Calculated properties

Hf5Zn2Al (space group I4/mmm); HSE; atomic volume 19.4 Å^3/atom
ordered Ba1.5Ca0.5HfS4 (space group P-3m1); evGW0@r2SCAN; theoretical min. direct gap 4.021 eV
ordered In0.6Al0.4As0.4Sb0.6 (space group R3m); PET-OMAD-S (machine-learned potential); lowest optical-branch frequency at the BZ center (negative for an imaginary mode) 28.01 1/cm
GeSe2 (space group P3_121); PET-MAD-S 1.6 (machine-learned potential) (remark: doubtful: the cell is unstable against strain in DFT); second-order elastic constant C11 -5.54 GPa; second-order elastic constant C12 59.93 GPa; second-order elastic constant C13 10.94 GPa; second-order elastic constant C33 88.42 GPa; second-order elastic constant C44 14.18 GPa
SnCdSSe (space group P2/m), (001) plane strained biaxially by -2.4%, remaining dimensions unchanged; GGA-PBEsol; total energy per atom referenced to zero strain 13.19 meV/atom; mean in-plane normal stress in the tension-positive convention -3.842 GPa
Sr4Ni5Pd3Sn2Ge6 (space group Fmm2); GGA-PBEsol; E_f -0.57 eV per atom
NiAu4Cu3 (space group Pmmm); EAM (force field) (remark: doubtful: it relaxed to a cell whose proportions differ from the given one's by over 8%; without LO-TO splitting); highest phonon wavenumber at q = 0 (without LO–TO splitting) 200 1/cm
Cd5HgS5Te (space group P3m1), under 2 GPa pressure; Stillinger-Weber (force field); atomic volume 25.4 Å^3/atom